Calculations on an α-In2Se3-type monolayer of Ga2Se2Te (Se-Ga-Te-Ga-Se from the bottom) (relaxed from a polar start, fourfold metal below and sixfold above) with r2SCAN+rVV10 (remark: not checked against measurements; rough, as the gap is nearly or fully closed; the polar form is unstable; another form is lower than the polar one) yield a thickness measured from the bottom atomic plane to the top atomic plane of 6.63 Å, a height of the central anion above the average metal height of 0.380 Å, an out-of-plane polarization P_2D (positive upward) of -9.63 pC/m and an electric potential of the vacuum above relative to the vacuum below of -1.088 V. With DFT (LDA), we obtain for an NbOI2-type monolayer of NbOF2 (relaxed from a polar start) (remark: not checked against measurements; rough, as the gap is nearly or fully closed; it has no polar well; another form is lower than the polar one) a thickness measured from the bottom atomic plane to the top atomic plane of 3.11 Å and a metal dimerization d_long − d_short across the halogen bridges of 0.521 Å. Calculations on α-In2Se3-type GaInSeTe2 monolayer, atomic planes Te/Ga/Se/In/Te from bottom to top (relaxed from a polar start, fourfold metal below and sixfold above) with r2SCAN+rVV10 (remark: not checked against measurements) yield a thickness measured from the bottom atomic plane to the top atomic plane of 6.71 Å, a height of the central anion above the average metal height of 0.344 Å, an out-of-plane polarization P_2D (positive upward) of -10.12 pC/m and an electric potential of the vacuum above relative to the vacuum below of -1.143 V.